DFT results

Compound; Case; Method; Remark; Result
V_O near the a-Al2O3/a-InGaZnO4 interface; d_int = 0.7 Å (in a-InGaZnO4, from interface #2); HSE06; "one site in one model; a metastable level; the glass itself may hold the carrier; this method missed its lab check"; defect level (+1/0) above EV of a-InGaZnO4 1.84 eV
O vacancy with added 2 H near the interface of amorphous SiO2 on amorphous InGaZnO4 (model 2); d_int = 5.7 Å (in a-SiO2, from interface #2); r2SCAN; "one site in one model; a metastable level in HSE06; the same calculation in HSE06 missed its lab check"; defect level (+2/0) above EV of a-InGaZnO4 0.60 eV